| Compound | Symmetry | Case | Theory | ΔE_sub [eV] |
|---|---|---|---|---|
| strontium zirconium oxide Sr₄Zr₄O₁₁ | P1 | yttrium substitutional on zirconium (YZr) (site 4 of 4), 1/8 substitution | r²SCAN | -0.4 |
| Ti3Nb2C4 | C2/m | N substituting for C (next to 1 Nb and 5 Ti), 1 in 12 | r²SCAN | -1.8 |